Calculated properties

Ga at the Sn position next to an O-site vacancy in rutile SnO₂ (space group P4₂/mnm) (charge +2, spin 1/2, about Cs symmetry, nucleus: Sn with 6 O at 2.04 to 2.08 Å, 4.7 Å from the atom with the most spin) was studied in HSE06 (remark: the isotropic part lacks core polarization), where its ¹¹⁹Sn isotropic hyperfine parameter equals 10.6 MHz and its ¹¹⁹Sn dipolar hyperfine coupling T (A∥ = a_iso + 2T) equals 0.32 MHz.